First-principles data

- 4H-SiC (P63mc) with Mn on 6.25% of the C sites (3.0×10²¹ cm⁻³), periodic array of neutral dopants, site beside 4 Si (hexagonal), at the undoped r2SCAN lattice, site symmetry m, no spin-orbit coupling: TASK on r2SCAN geometries (remark: not checked against measurements; another form is close in energy, and other methods may prefer it) calculated mean energy of the minority-spin Mn d level in the gap (above the valence band edge) 1.26 eV, calculated bottom of the minority-spin Mn d level in the gap (above the valence band edge) -0.16 eV, calculated top of the minority-spin Mn d level in the gap (above the valence band edge) 2.25 eV, filling of the minority-spin Mn d level in the gap 100 %, share on Mn of the minority-spin Mn d level in the gap 63 %